lanthanum yttrium aluminum oxide (LaYAl2O6) (space group P-3m1, No. 164) was studied in SCAN, where its orientationally averaged effective hole mass (harmonic average) equals 1.754 m₀.